monoclinic zirconia, N_O–Ta_Zr pair, charge +1, spin 1/2, on the O site with 3 Zr at a mean 2.09 Å, about C1 symmetry, nucleus: Zr with 6 O at 2.03 to 2.26 Å and 1 N at 2.25 Å, 2.25 Å from the atom with the most spin by r²SCAN on HSE06 geometries (remark: hardly checked against measurements for such a metal; this charge is never the stable one; the isotropic part is numerically unsure by about 3 MHz; the isotropic part lacks core polarization; in a test radical the isotropic part was over 25% off the all-electron value) => a_iso(⁹¹Zr) 9.54 MHz
Si–C bond-breaking reaction in NH₃-assisted aqueous hydrolysis of a low-k organosilicate, modeled by the Si(OSiH₃)(OH)₂-CH₃ cluster, associative attack at 1 molar etchant, with 3 more water molecules included explicitly by PBE0-D3(BJ)/SMD//B3LYP-D4 (remark: this method missed its lab check) => G(reactant complex) − G(separated reactants) at 25 °C 11.2 kJ mol⁻¹, ΔG at 25 °C from the separated reactants to the first transition state (Si–O bond formation with hydrogen transfer) 61.6 kJ mol⁻¹, G_rel of the intermediate (adduct, 25 °C, separated reactants as reference) 61.1 kJ mol⁻¹, free energy of the second transition state (Si–C bond breaking and hydrogen transfer) relative to the isolated reactants at 25 °C 148.9 kJ mol⁻¹, product-complex free energy at 25 °C, referenced to the free reactants -73.6 kJ mol⁻¹
Ru(0001), with a quarter layer of O in hcp hollows (2×2), reaction Si2Cl6 → SiCl3* + SiCl3* (dissociative adsorption; SiCl3 = trichlorosilyl), 1.01 nm² cell by rev-vdW-DF2//r²SCAN+rVV10 (remark: not checked against measurements; a more strongly bound state lies off this path) => adsorption energy of the reactant before it reacts (negative values mean binding) -1.35 eV
the reaction N2H4* → NH2NH* + H* on Ir(111) precovered with 1.2 (EtCp) per nm², 1.61 nm² cell by harmonic transition-state theory on r²SCAN+rVV10//rev-vdW-DF2 (remark: the same calculation in rev-vdW-DF2 missed its lab check on clean surfaces' barriers) => log10 of the forward rate constant in s⁻¹ at 200 °C 6.1, log10 of the forward rate constant in s⁻¹ at 300 °C 7.1, log10 of the forward rate constant in s⁻¹ at 400 °C 7.8, log10 of the reverse reaction rate per site in s⁻¹ at unit coverages and 300 °C 5.0
amorphous indium zinc oxide with an atomic In:Zn ratio of 1:2, O atom (bonded to 4 In; 2.75 Å from the defect) at interstitial H (charge -1; as a hydroxyl; nearest metals Zn at 2.3 Å, Zn at 2.5 Å, In at 2.6 Å, In at 2.6 Å and In at 2.8 Å) by HSE06 on r²SCAN geometries (remark: such values missed their lab check; a learned potential made the glass; it may ionize in a larger cell; metals trap two of the electrons, and in HSE06 such forms are almost never as stable as charge +1; includes a lasting rearrangement of the glass; the sign means little, as η is near 1) => ¹⁷O quadrupole coupling C_Q (eQV_zz/h) -1.27 MHz
monoclinic InGaZnO₄ (IGZO) (space group P2/m), Li_Zn–Fᵢ pair, ordered cations, spin moment of 2 μB in the 0 charge state and 1 μB in the -1 charge state by HSE06 (remark: the same atoms are lower as another defect; the carrier changes its orbital on the way; from an extrapolated curve; such barriers missed their lab check, and real ones can be far lower) => classical thermal barrier for electron capture from the 1D configuration-coordinate model, starting charge state 0 0.05 eV, Marcus barrier for conduction-band electron capture by the 0 charge state 0.12 eV, classical barrier to hole trapping by the defect in charge state -1, from configuration-coordinate curves 0.01 eV, non-radiative hole-capture barrier by Marcus theory, starting from charge state -1 0.02 eV
one HF molecule on free-standing graphene with a trivacancy by RPBE-D3(0) on r²SCAN+rVV10 geometries (remark: r2SCAN+rVV10 missed its lab check on the few such cases measured; bonds of the sheet break open; one such state, which may not be the lowest) => ΔE for dissociative chemisorption from the free gas -1.40 eV
cubic GaP (gallium phosphide) (space group F4̄3m), substitutional Si on the P site at the Ga-core 30° Shockley partial, Burgers vector 1/6⟨112⟩, line along ⟨110⟩, glide plane (111), core structure: glide set, with its core atoms paired along the line, one defect per 15.4 Å of line by HSE06 on r²SCAN geometries (remark: not checked against measurements) => stable q (core site, EF − EV = Eg/2) -1 e, most stable charge state in the bulk with the Fermi level at mid-gap -1 e, (0/-1) transition level above the bulk valence band maximum for the defect in bulk material 0.14 eV
Cu substituting on the Si sublattice at the symmetric Σ9 (221)[11̄0] tilt grain boundary in C1 (fluorite) CoSi₂, solute coverage of one atom per 1.27 nm² by RPBE (remark: not checked against measurements) => change in Griffith work of interfacial separation per solute atom (Rice-Wang, negative if embrittling), solute at the energetically preferred site on either fracture surface -0.08 eV
the reaction HI* → H* + I* on Rh(111) precovered with 1.9 acac per nm², 1.57 nm² cell, acac: acetylacetonate by r²SCAN+rVV10//rev-vdW-DF2 (remark: not checked against measurements; the slab's lower magnetic state isn't used) => ΔE_rxn (species adsorbed separately) -2.24 eV
clean platinum (111) surface, ordered monolayer of the sulfonic acid C18H38O3S (R-SO3H → RSO3* + ½ H2, R = octadecyl), packing density 4.28 molecules/nm², 2 per supercell by BEEF-vdW on rev-vdW-DF2 geometries (remark: not checked against measurements; includes a rearrangement of the surface) => ΔE_rxn per molecule (vs uncoated surface + gas, negative if favourable) -1.25 eV
Si(100)-(2×1), with one I on each dimer atom, etch step F(g) → F (on its neighbour Si), with none of the surface's bonds parted (the first reaction of F• near the Si-Si dimer bond of (*Si)2(*SiI)SiI), 1.18 nm² cell by HSE06-D3(BJ)//r²SCAN+rVV10 (remark: not checked against measurements; includes the strain of a crowded layer; its electronic state is in doubt) => energy of reaction, separated reactants to product -2.50 eV